Computed values

scalar-relativistic PBE0 predicts that a two-atom system of uncharged W and Os in free space (lowest electronic state found, relative to the separate atoms) (remark: not checked against measurements; lacks spin-orbit coupling, which matters here) has a V(r = 1.8 Å) of -1.516 eV and a V(r = 2 Å) of -3.674 eV. RPBE ΔSCF on r2SCAN+rVV10 geometries gives a Cl atom (in Cl2Si; bonded to Si) of reacted SiHCl3 (split into Cl2Si (on Ru), H (on Ru) and Cl (on Ru)) on bare Ru(0001) (coverage 0.99 per nm²) (remark: not checked against measurements; other products may be lower) a Cl 2p3/2 core-electron binding energy shift (ΔCEBE) relative to Cl bound to Si in an isolated SiHCl3 molecule once the adsorbate-free substrate's work function is added of -2.76 eV. r2SCAN gives hydrogen at the coincidence-lattice interface of copper (111) with the (0001) face of β-phase Si3N4 (one solute atom per 0.50 nm², matched at 9:1 surface cells, rotated by 0°, Si3N4 strained by -0.3% and -0.3%) (remark: not checked against measurements; an idealized interface, with no sites tried inside the Si3N4; the fracture surfaces are metastable; the conductor would break within itself first) an energy to move a solute from an interstitial site in bulk Cu to the Cu fracture surface (negative if bound) of -0.98 eV. harmonic transition-state theory on optB88-vdW//rev-vdW-DF2 gives the reaction Mo((CH3)3CN)N* → MoN* + (CH3)3CN* on Mo/N-terminated β-Mo2N(001) (remark: the same calculation in rev-vdW-DF2 missed its lab check on barriers) a log10 of the backward rate constant in site⁻¹ s⁻¹ at 300 °C and unit coverages of 8.2. ωB97X-D3(BJ) predicts that gaseous PtI⁺ (triplet, cation of: platinum monoiodide) (remark: the ion may have a lower form) has an interatomic distance d(Pt-I) of 2.437 Å. r2SCAN+rVV10 gives polar o-HfO2 with 3.12% of the cations replaced by Ca and 1.56% of the O sites left vacant as compensation ((111) film at 0% biaxial strain, one quasi-random Hf31CaO63 cell, lowest unconstrained path found for polarization reversal in 32 formula units) a volume per cation site (TS) of 33.59 Å^3 and a calculated band gap (at the transition state) of 4.39 eV. r2SCAN+rVV10//rev-vdW-DF2 gives SiH3Cl* → SiH3* + Cl* on Co/Si-terminated CoSi2(110) (remark: the same calculation in rev-vdW-DF2 missed its lab check; it probably has a faster way to split) a forward barrier E_a,fwd, referenced to the adsorbed reactant of 0.43 eV and a transition-state energy referenced to the vapour-phase reactant of -0.08 eV. rev-vdW-DF2 predicts that atomic hydrogen adsorbed on the Si-terminated (112) surface of tetragonal MoSi2 with 7.3 preadsorbed silicon atoms per nm² (1.24 nm² cell) (remark: the surface itself rearranges; the layer rearranges into a lower form than its reference; the search may have missed a lower arrangement of the layer) has a Bader charge on the adsorbate (net) of -0.63 e, an adsorbate-induced work function change of -0.07 eV and a top harmonic vibrational frequency of the adsorbed species of 2028 cm⁻¹. LC-ωPBE-D3(BJ)/SMD//B3LYP-D4 predicts that HCl-mediated Si–N bond cleavage in the SiF3-N(SiH3)2 cluster model of SiN_x in water (3 further explicit waters, etchant at 1 mol/L, its parts already together, associative path) (remark: this method missed its lab check) has a relative Gibbs energy of intermediate 3 (adduct, 25 °C, separated reactants = 0) of 12.8 kJ/mol, a Gibbs energy of the fourth transition state relative to the separated reactants (Si-Cl forms and H transfer, 25 °C) of 47.9 kJ/mol, a ΔG for forming the fourth intermediate, an adduct, from the isolated reactants at 25 °C of 28.3 kJ/mol, a Gibbs energy at 25 °C of the fifth transition state, in which the silicon–nitrogen bond breaks, measured from the separate reactants of 43.1 kJ/mol and a ΔG(separated reactants → product complex) at 25 °C of 3.7 kJ/mol. r2SCAN+rVV10 gives rutile TiO2 with 1 Mg for Ti and 1 O vacancy in 8 formula units (lowest arrangement found, (001) film at -2% biaxial strain, space group Cm) (remark: not checked against measurements) an effective coordination number of Ti of 5.5, a greatest distance of any Ti atom from its ideal site of 0.39 Å and a greatest distance of any O atom from its ideal site of 0.20 Å. ωB97M-V/SMD//B3LYP-D4 with 12 explicit outer waters predicts that the [MoO3(C3H2O4)(H2O)]²⁻ anion in water (octahedral, singlet, ligand bound by 2 carboxyl O; ligand, in any protonation state: malonate) has a Σq_IAO(outer H2O) of -0.41 e. PBEsol predicts that N_i migration in fcc Au (path: the lowest for long-range travel) (remark: this method missed its lab check) has a lowest eigenvalue of the saddle-point elastic dipole tensor relative to the orientation-averaged ground state (positive for lattice expansion) of -2.7 eV, a second-largest eigenvalue of the migration dipole tensor P_sad − ⟨P_gs⟩, ground state averaged over its orientations, positive sign for dilation of 1.2 eV and a max. principal value of the migration dipole tensor, transition state minus orientational average of the ground state (> 0 for expansion) of 1.2 eV. r2SCAN gives Mn at the Cu(111)/TaN(0001) coincidence interface with N-terminated WC-type TaN (substituting on the most compressed Cu site, one solute atom per 0.66 nm², matched at 4:3 surface cells, rotated by 30°, TaN strained by -0.6% and -0.6%) (remark: not checked against measurements; an idealized interface, with no sites tried inside the TaN) an E_seg vs. substitutional solute in bulk Cu (E_seg < 0: segregation favored) of -0.21 eV. r2SCAN gives O vacancy with added S near the amorphous SiO2/amorphous InGaZnO4 interface (model 2) (1.2 Å into the amorphous InGaZnO4 from interface 1) (remark: one site in one model; not checked against measurements) an E_b(S) at constant q = +1 (vs. free S atom, E_b > 0 means bound) of 3.76 eV. r2SCAN+rVV10 gives the reaction C5H13O3Si* + H2O → C5H14O3Si + OH* at a full inhibitor layer of trimethoxy(propyl)silane (bound by Si(nPr)(OMe)3 + H* → SiC5H13O2* + CH4O; 2.5 per nm²) on amorphous HfO2 surface with an OH density of 6.7 nm⁻² (1.19 nm² cell) (remark: one patch of a glass that a learned potential made) a d_TS(H–O) of the bond formed in the reaction of 1.15 Å, a d_TS(O–Hf) of the bond formed in the reaction of 2.21 Å, an O–H separation at the saddle point for the bond that breaks of 1.22 Å, a shorter of the two scissile oxygen–hafnium bond distances at the transition state of 2.71 Å, an oxygen–hafnium distance in the transition state for the longer of the two such bonds broken in the reaction of 2.84 Å and a lower bound for the imaginary normal-mode frequency of the first-order saddle point of 97 cm⁻¹. r2SCAN-D4//PBE0-D3(BJ) predicts that the gas-phase reaction PH2Et → PH + C2H6 (remark: not checked against measurements) has a ΔH_298K for the reaction of 185.1 kJ/mol. PW6B95-D3(BJ)//ωB97X-D3(BJ) gives the reactant complex of the gas-phase abstraction Pt(CH3)2(cod) + CH3 → Pt(cyclo[CH2CH2CHCHCH2CHCHCH])(CH3)2 + CH4 (doublet; cod: 1,5-cyclooctadiene) (remark: not checked against measurements) an enthalpy at 298 K with respect to the infinitely separated reactants of -28.3 kJ/mol. rev-vdW-DF2//r2SCAN+rVV10 gives the reaction [C6H5N]H* + Ru(EtCp)2 → [C6H5N]Ru(EtCp)* + EtCpH (Ru(EtCp)2 = bis(ethylcyclopentadienyl)ruthenium) at a full inhibitor layer of aniline (bound by aniline → C6H6N* + ½ H2; 2.6 per nm²) on clean (110) facet of Mo (1.54 nm² cell) (remark: not checked against measurements) an energy of the transition state with respect to the separated reactants of 2.81 eV, an energy barrier with respect to the adsorbed state of 3.50 eV, a reaction energy to the adsorbed products, relative to the separated reactants of 2.58 eV and an overall reaction energy, separated reactants to separated products of 1.79 eV. B2GP-PLYP-D3(BJ)//ωB97X-D3(BJ) gives the gas-phase dissociative ionization e⁻ + ZrCpCl2 → ZrCpCl⁺ + Cl + 2 e⁻ (remark: not checked against measurements) a thermodynamic threshold energy at 0 K of 11.48 eV. transition-state theory with Eckart tunneling on ωB97M-V//ωB97X-D3(BJ) gives the abstraction SiCl4(g) + CH3(g) → SiCl3(g) + CH3Cl(g) a log10(k_∞/cm³ molecule⁻¹ s⁻¹) at 100 °C of -30.7, a log10(k_∞/cm³ molecule⁻¹ s⁻¹) at 200 °C of -26.7, a log10(k_∞/cm³ molecule⁻¹ s⁻¹) at 300 °C of -24.2 and a log10(k_∞/cm³ molecule⁻¹ s⁻¹) at 400 °C of -22.4. PBEsol ΔSCF on HSE06 geometries gives the mean line of the regular O atoms inside the amorphous SiO2 in a stack of amorphous SiO2 film on a β-Ga2O3(-201) substrate (remark: one small model of the interface; includes this model's interface dipole) a core-level O 1s binding energy (from the valence band maximum of β-Ga2O3, calibrated to one measured line) of 530.38 eV. rev-vdW-DF2//r2SCAN+rVV10 gives EtOH adsorbed on bare InP(110) (coverage 0.68 per nm², intact) (remark: the same calculation in r2SCAN+rVV10 missed its lab check) an adsorption energy, negative when adsorption is favourable of -0.92 eV. r2SCAN gives an O atom (bonded to 3 In and 1 Ga at 1.98 to 2.58 Å) in amorphous In-Ga-Zn oxide (In:Ga:Zn = 10:1:1) (defect-free, quenched sample 3) (remark: such values missed their lab check; a learned potential made the glass; the sign means little, as η is near 1) a C_Q (e²qQ/h) of ¹⁷O of 3.20 MHz and an EFG tensor asymmetry of 0.96. ωB97X-D3(BJ) predicts that gas-phase protolytic ligand exchange between MoCl4 and HN(CH3)2 forming Mo(N(CH3)2)Cl3 and HCl has a S(products) − S(reactants) at 298 K and 1 bar of -6.0 J/(mol K) and a change in zero-point energy on reaction of -13.0 kJ/mol. PBE0-D4//rev-vdW-DF2 gives the sublimation 1/2 Al2(tBu)2(NEtMe)2Cl2(s) → AlC7ClH17N(g) (molecular crystal, space group P-421c, 4 formula units per primitive cell) (remark: the same calculation in rev-vdW-DF2 missed its lab check on differences between like compounds) a static sublimation energy without vibrational contributions of 180.2 kJ/mol and a ΔH_subl at 298 K (est., static energy less 2RT) of 175.3 kJ/mol. r2SCAN predicts that the (413) twin boundary in β-Sn (remark: not checked against measurements; r2SCAN puts another bulk phase lower; a lower structure may exist; may depend on the cell's size) has a work of separation relative to the crystal's relaxed free surfaces of 0.77 J/m2. LDA gives Mn at the Σ5(001) twist GB in fcc Rh (substituting for Rh, 2.77 solute atoms per nm²) a m_Mn, magnetic moment of the Mn solute of 3.39 μ_B. HSE06 gives an interstitial carbon atom in monoclinic ZrO2 (No. 14) (in its lowest form at each charge) (remark: not checked against measurements) a ΔE_form at ε_vol = -1.5% (hydrostatic), q = +2, E_F at VBM of 97 meV, a ΔE_form at ε_vol = +1.5% (hydrostatic), q = +2, E_F at VBM of -128 meV, a ΔE_form (-2% biaxial strain, (001) plane, q = +2, E_F at VBM) of 172 meV, a ΔE_form (+2% biaxial strain, (001) plane, q = +2, E_F at VBM) of -242 meV, a strain-induced shift in formation energy for charge state q = +2 with E_F at the valence band maximum, uniaxial stress along [100], ε = -1% of -10 meV and a strain-induced shift in formation energy for charge state q = +2 with E_F at the valence band maximum, uniaxial stress along [100], ε = +1% of 1 meV. ωB97M-V/C-PCM//B3LYP-D4 predicts that the aqueous oxidation of the In-P bond of InCl2(H2O)-PH2 (a cluster model of InP) by H2O2 (3 further explicit waters, etchant at 1 mol/L, an alternative to the lowest path found, multistep oxidation) (remark: this method missed its lab check; probably too high, as this functional overestimates saddles with a long O-O bond; the metal has fewer neighbors than in many solids, so may react far more easily than its film; the metal may hold too few waters; ωB97M-V's barriers on metals are below measured ones) has an activation free energy at 25 °C (largest rise from the reactants or any earlier minimum) of 105.9 kJ/mol. r2SCAN gives an O atom (bonded to 3 Ga and 1 Zn; 2.97 Å from the defect) at an O vacancy (charge 0; the missing O was bonded to 1 Ga and 3 Zn; nearest metals Ga at 1.6 Å, Zn at 1.6 Å, Zn at 1.9 Å, Zn at 2.5 Å and Zn at 3.3 Å) in In-Ga-Zn oxide (amorphous, 1:3:6 metal atomic ratio) (remark: not checked against measurements; a learned potential made the glass; with the core hole its sign may differ) an initial-state ΔBE(O 1s) vs. the O mean in the defect-free film of 0.62 eV and an initial-state ΔBE(O 1s) vs. the same atom without the defect of -0.16 eV. LAK on r2SCAN geometries gives an In atom (bonded to 5 O; 3.54 Å from the defect) at an O vacancy (charge +2; the missing O was bonded to 4 In; nearest metals In at 2.0 Å, In at 2.4 Å, In at 2.5 Å, In at 2.7 Å and In at 3.2 Å) in amorphous In2O3 (remark: such values missed their lab check, which had only other elements; a learned potential made the glass; includes a lasting rearrangement of the glass) a ¹¹⁵In quadrupole coupling C_Q (eQV_zz/h) of -169 MHz. transition-state theory on r2SCAN+rVV10 gives the reaction O-[C8H11O2Si]* + HfCp(NMe2)3 → O-Hf(C5H5)(NMe2)2* + [C8H11O2Si]NMe2 (HfCp(NMe2)3 = (cyclopentadienyl)tris(dimethylamido)hafnium) at a full inhibitor layer of trimethoxy(phenyl)silane (bound by SiPh(OMe)3 + H* → SiC8H11O2* + CH4O; 2.1 per nm²) on amorphous SiO2 surface with an OH density of 4.1 nm⁻² (1.45 nm² cell, gas at 10 Pa) (remark: not checked against measurements; one patch of a glass that a learned potential made; the slab has a lower form; with estimated vibrations) a log10 A (s⁻¹), reaction from the adsorbed state, 250 °C of 8.6 and a log10[k(250 °C)/s⁻¹] for the adsorbed precursor state reacting of -15.4.